{"compound": "ordered Hf0.5Zr0.5N(11-20)", "space_group": "P-6m2", "system": "4.7 Å film", "method": "DFT-PBE", "work function Φ [eV]": 3.61}
{"compound": "Al2 Mn1 Ni1(110)", "space_group": "P4/mmm", "system": "5.9 Å film", "method": "DFT (r2SCAN)", "remark": "doubtful", "work function Φ [eV]": 4.61}
{"compound": "Ni2MnIn", "space_group": "Fm-3m", "system": "neutral In vacancy, 32-atom cell, from the pure elements", "method": "DFT-PBE", "remark": "doubtful: it includes the strain energy of another functional's geometry", "E_form [eV]": 1.70}
{"compound": "ordered W0.75Mo0.25S0.5Se1.5", "space_group": "P3m1", "system": "Sb_{Se} (site 6 of 6), 5.56% Sb", "method": "PBE+D3(BJ)", "unit cell dimension a [Å]": 3.257, "c lattice constant [Å]": 25.22, "mean dopant-site bond length (CN = 3) [Å]": 2.759, "atomic volume change ΔΩ/Ω0 [%]": 0.624}